Calculated properties

compound & space group & theory & result \\
\hline
rutile PtO2 & P42/mnm & DFT-r2SCAN & resistivity–mean free path product along the worst axis 37.8 ×10⁻¹⁶ Ω m² \\
DyPtAs & P63/mmc & DFT-r2SCAN & resistivity–mean free path product along the worst axis 45.7 ×10⁻¹⁶ Ω m² \\
SrAu3Al3 & P21/m & DFT-r2SCAN & resistivity–mean free path product along the worst axis 34.0 ×10⁻¹⁶ Ω m² \\
FePt₃Cu & C2/c & DFT-r2SCAN & resistivity–mean free path product along the worst axis 20.1 ×10⁻¹⁶ Ω m²; current spin polarization 53 % \\
MnAuZn₄ & P6/mmm & DFT-r2SCAN & resistivity–mean free path product along the worst axis 16.3 ×10⁻¹⁶ Ω m² \\
BaLa₃Te₄ & Cmmm & r2SCAN+rVV10 & resistivity–mean free path product along the worst axis 22.3 ×10⁻¹⁶ Ω m² \\
Ba₂CaIr & Immm & r2SCAN+rVV10 & resistivity–mean free path product along the worst axis 47.9 ×10⁻¹⁶ Ω m² \\
Fe₄Co₃ & R3̄m & DFT-r2SCAN & resistivity–mean free path product along the worst axis 11.4 ×10⁻¹⁶ Ω m²; current spin polarization 79 % \\
MoRhPt & I4mm & DFT-r2SCAN & resistivity–mean free path product along the worst axis 18.4 ×10⁻¹⁶ Ω m² \\
SrMgGa & P4/nmm & DFT-r2SCAN & resistivity–mean free path product along the worst axis 79.3 ×10⁻¹⁶ Ω m² \\
Ca₈Ir₂In & C2 & DFT-r2SCAN & resistivity–mean free path product along the worst axis 48.7 ×10⁻¹⁶ Ω m² \\
MnCo₄Ga₃ & R3̄m & DFT-r2SCAN & resistivity–mean free path product along the worst axis 216 ×10⁻¹⁶ Ω m² \\
Sc₂RhPd₅ & Pbam & DFT-r2SCAN & resistivity–mean free path product along the worst axis 15.3 ×10⁻¹⁶ Ω m² \\
SrCa2Ag2Al7 & R-3m & DFT-r2SCAN & resistivity–mean free path product along the worst axis 29.6 ×10⁻¹⁶ Ω m² \\
RbNbSe₃ & Cmc2₁ & r2SCAN+rVV10 & resistivity–mean free path product along the worst axis 607 ×10⁻¹⁶ Ω m² \\
Sr₃Ir₄Zn₂ & C2/m & DFT-r2SCAN & resistivity–mean free path product along the worst axis 60.9 ×10⁻¹⁶ Ω m²; current spin polarization 31 % \\
ZnAl₈ & I4/mmm & DFT-r2SCAN & resistivity–mean free path product along the worst axis 6.88 ×10⁻¹⁶ Ω m² \\
CuAgZn₆ & P6̄m2 & DFT-r2SCAN & resistivity–mean free path product along the worst axis 9.96 ×10⁻¹⁶ Ω m² \\
Zr2TiCu & P4/mmm & DFT-r2SCAN & resistivity–mean free path product along the worst axis 26.4 ×10⁻¹⁶ Ω m² \\
Y₆Pt₅Au & Cmmm & DFT-r2SCAN & resistivity–mean free path product along the worst axis 10.7 ×10⁻¹⁶ Ω m² \\
Pd₃Au₂Bi₂ & C2/m & DFT-r2SCAN & resistivity–mean free path product along the worst axis 23.0 ×10⁻¹⁶ Ω m² \\
ZnInAl & P2₁/m & DFT-r2SCAN & resistivity–mean free path product along the worst axis 14.9 ×10⁻¹⁶ Ω m² \\
Sc₃NiRu₂In₃ & P6̄2m & DFT-r2SCAN & resistivity–mean free path product along the worst axis 18.7 ×10⁻¹⁶ Ω m² \\
Y₄CO₃ & P2/c & DFT-r2SCAN & resistivity–mean free path product along the worst axis 19.0 ×10⁻¹⁶ Ω m² \\